crystal & symmetry & case & functional & calculated E$_{g}$^dir [eV] \\
\hline
NaAuO2 & Cmcm & +2% uniaxial strain along [010] & HSE06@PBE & 3.438 \\
Bi$_{3}$SbTe$_{6}$ & R$\bar{3}$m & at 4 GPa & PBE0-1/3 & 1.266 \\
Sc$_{2}$Al$_{3}$BN$_{6}$ & R3 & biaxially strained by +3% in the (0001) plane & SOGGA & 2.959 \\
Hf$_{4}$SnSSe$_{9}$ & Cm & - & HSE06+D3 & 1.518 \\